{"compound": "zinc-blende cadmium sulphide", "method": "DFT (r2SCAN)", "theoretical band gap [eV]": 1.4, "expt.": "band gap = 2.42 eV (sphalerite, 298 K)"}
{"compound": "In2Sn", "space_group": "Fm-3m", "method": "HSEsol", "theoretical band gap [eV]": 0.0}
{"compound": "ordered In0.5Sc0.5N", "space_group": "P-4m2, no. 115", "method": "GW (G0W0 from PBE)", "theoretical band gap [eV]": 2.1}
{"compound": "indium antimonide (InSb)", "method": "PBEsol0", "remark": "doubtful: the run may have ended in a false, metastable or unconverged electronic or spin state", "theoretical band gap [eV]": 0.0, "expt.": "band gap = 0.18 eV (cubic, 300 K)"}